Computed values

r²SCAN+rVV10 gives a free-standing Hf0.5Zr0.5O2 slab (parent phase: polar orthorhombic Pca21, orientation: (110), cation layers: 6) (polar axis c, Hf and Zr in alternate planes, bare) (remark: not checked against measurements) a surface stress component parallel to the 5.06 Å lattice vector (positive = tensile) of -2.68 N/m, a surface stress ⊥ 5.06 Å cell edge (+ tensile, − compressive) of 0.70 N/m and an absolute value of the shear surface stress τxy with x parallel to the 5.06 Å lattice vector of 0.01 N/m.